Within r2SCAN+rVV10, the etch step (*Si)SiCl3 + Cl2(g) → *SiCl + SiCl4(g) (Cl2 breaking the last Si-Si back bond) on Si(111), with one H on each top Si atom (1.15 nm² cell) is found to have a Si-Cl distance at the transition state (a bond that the reaction forms, shorter of two) of 2.76 Å, a Si-Cl distance at the transition state (a bond that the reaction forms, longer of two) of 4.18 Å, a Cl-Cl distance at the transition state, a bond that the reaction breaks of 2.21 angstrom, a Si-Si distance at the transition state, a bond that the reaction breaks of 2.62 angstrom and a lower bound on the imaginary-mode wavenumber of the transition state of 86 cm⁻¹.
The etch step (*O)3Si(CH3) + HCl(g) → (*O)3SiCl + CH4(g) (HCl replacing CH3) on a-SiO₂ with Si-CH₃ species at an areal density of 4.1 nm⁻² (scission of the 1.85 Å bond at the Si with starting bonds Si-O 1.62, 1.64, 1.67 Å and Si-C 1.85 Å, in-plane cell area 1.45 nm²) was studied in r2SCAN+rVV10 (remark: one patch of a glass that a learned potential made; one site of one small amorphous model), where its Si-Cl distance at the transition state (a bond that the reaction forms) equals 2.64 Å, its C-H distance at the transition state (a bond that the reaction forms) equals 1.27 Å, its chlorine–hydrogen separation in the transition state for the bond that breaks equals 1.73 angstrom, its silicon–carbon separation in the transition state for the bond that breaks equals 2.17 angstrom and its lower bound for the imaginary wavenumber at the transition state equals 554 cm⁻¹.